Computed values

Within PBEsol, the Σ3 (110) twist grain boundary in fluorite NiSi2 (remark: not checked against measurements) is found to have a work of separation of 2.12 J/m².